HSE06 on r2SCAN+rVV10 geometries gives a 5-layer stack of MoS2 in AbA CaC AbA BcB CaC stacking (sites lettered from the bottom, anions in capitals) (remark: not checked against measurements) a mean electrostatic potential at the atomic positions in layer 2 referenced to that in layer 1 (bottom layer counted first) of 56.2 mV, a mean electrostatic potential at the atomic positions in layer 3 referenced to that in layer 2 (bottom layer counted first) of -50.6 mV, a mean electrostatic potential at the atomic positions in layer 4 referenced to that in layer 3 (bottom layer counted first) of -51.8 mV and a mean electrostatic potential at the atomic positions in layer 5 referenced to that in layer 4 (bottom layer counted first) of -57.0 mV.
LDA predicts that a 5-layer stack of WSe2 in AbA CaC AbA BaB AbA stacking (sites lettered from the bottom, anions in capitals) (remark: not checked against measurements) has a mean electrostatic potential at the atomic positions in layer 2 referenced to that in layer 1 (bottom layer counted first) of 75.7 mV, a mean electrostatic potential at the atomic positions in layer 3 referenced to that in layer 2 (bottom layer counted first) of -62.1 mV, a mean electrostatic potential at the atomic positions in layer 4 referenced to that in layer 3 (bottom layer counted first) of -1.1 mV and a mean electrostatic potential at the atomic positions in layer 5 referenced to that in layer 4 (bottom layer counted first) of -13.2 mV.
rev-vdW-DF2 with spin-orbit coupling gives a 3-layer stack of BN in Ab Ca Ab stacking (sites lettered from the bottom, anions in capitals) (remark: not checked against measurements) a mean electrostatic potential at the atomic positions in layer 2 referenced to that in layer 1 (bottom layer counted first) of -104.2 mV and a mean electrostatic potential at the atomic positions in layer 3 referenced to that in layer 2 (bottom layer counted first) of 104.2 mV.
rev-vdW-DF2 gives 7-ML WS₂ with AbA/BcB/CaC/AbA/BcB/CaC/AbA interlayer registry (sites lettered from the bottom, anions in capitals) (remark: not checked against measurements) a mean electrostatic potential at the atomic positions in layer 2 referenced to that in layer 1 (bottom layer counted first) of -52.3 mV, a mean electrostatic potential at the atomic positions in layer 3 referenced to that in layer 2 (bottom layer counted first) of -61.0 mV, a mean electrostatic potential at the atomic positions in layer 4 referenced to that in layer 3 (bottom layer counted first) of -61.1 mV, a mean electrostatic potential at the atomic positions in layer 5 referenced to that in layer 4 (bottom layer counted first) of -61.0 mV, a mean electrostatic potential at the atomic positions in layer 6 referenced to that in layer 5 (bottom layer counted first) of -61.1 mV and a mean electrostatic potential at the atomic positions in layer 7 referenced to that in layer 6 (bottom layer counted first) of -68.8 mV.